We ran DFT (r2SCAN) on O_i point defect near the interface of a-HfO$_2$ on a-In$_2$O$_3$ (2.5 Å deep in the a-HfO$_2$ layer measured from interface 1, with bonds to 2 Hf and 1 O when charged +2, and to 3 Hf when charged -2) (remark: one site in one model; includes a wider rearrangement of the stack; the defect moves or rebonds away from this site; not converged with the cell's size; its depth differs with its charge; the same calculation in HSE06 missed its lab check) and found that its transition level above valence band of amorphous In2O3 (+2/-2) is 0.27 eV.